Formula & System & Theory & Remark & Result \\
\hline
unsupported (110) nanosheet comprising 6 cationic layers of t-ZrO₂ (P42/nmc) & Miller indices referred to a 3.6 × 3.6 × 5.2 Å cell, 1 H₂O adsorbed per 26 Å² surface cell on each side & r2SCAN on r2SCAN+rVV10 geometries & the same calculation in r2SCAN+rVV10 missed its lab check; the bare film is only metastable; it may have no barrier to the lower form; only metastable & energy change from the bare film (per H2O taken up, negative if favorable) -1.795 eV \\
unsupported (001) nanosheet comprising 6 cationic layers of t-HfO₂ (P42/nmc) & Miller indices referred to a 3.6 × 3.6 × 5.2 Å cell, 1 NH₃ adsorbed per 25 Å² surface cell on each side & r2SCAN+rVV10 & not checked against measurements; the film left that phase as it relaxed, and what it became depends on the search; the bare film is only metastable & energy change from the bare film (per NH3 taken up, negative if favorable) -1.799 eV \\